DFT results

DFT (r2SCAN) predicts that amorphous WSi2 with one W atom replaced by In (mean value over the sites sampled) (remark: not checked against measurements; a learned potential made the glass) has a formation energy of the substitutional atom, bulk In and W references of 2.47 eV.
r2SCAN+rVV10 on rescaled rev-vdW-DF2 geometries predicts that Nb substituting for one Si atom 0.3 Å below the Si-terminated (021) surface of TiSi2 in the C49 structure (axis setting a < c < b) (remark: the same calculation in rev-vdW-DF2 missed its lab check on pure metals; the real surface would probably be partly covered by its own adatoms) has a Nb_Si defect formation energy with chemical potentials from solid Nb and solid Si of 1.44 eV and a solute segregation energy (zero at the corresponding site 5.1 Å deep, negative where this site is more stable) of -0.78 eV.